Formula & Case & Method & Mean distance from N to 3 W neighbours (for the defect's N) [Å] \\
\hline
2H-tungsten diselenide & nitrogen atom occupying a selenium lattice site next to a missing selenium atom (N$_{\mathrm{Se}}$–v$_{\mathrm{Se}}$), 2H, expt. lattice, q = +1, defect point group C_3v & HSE06 hybrid DFT & 1.939 \\